First-principles data

self-trapped holes (a peroxide at charge +2) in amorphous InGaZnO4 (cooled at 3 K/ps) (on atoms within a few Å of an O site at the top of the valence band, originally bonded to Ga at 1.86 Å, Zn at 2.01 Å, Ga at 2.08 Å, Zn at 2.16 Å) was studied in HISS (remark: a learned potential made the glass; not checked against measurements, and a related check on crystals missed; a single hole may be bound too weakly; one site in one model; includes a lasting rearrangement of the glass), where its transition level ε(1+/2+) measured down from the CBM equals 1.54 eV and its transition level ε(1+/2+) measured from the VBM equals 1.94 eV.